Simulation summary

1. Co8 Ti1 (space group I4/mmm, No. 139): PBEsol+DMFT maximum dynamically screened moment of a d shell in the paramagnetic state 0.566 Bohr magnetons, largest instantaneous d-shell magnetic moment 1.609 Bohr magnetons, quasiparticle mass renormalization 1.877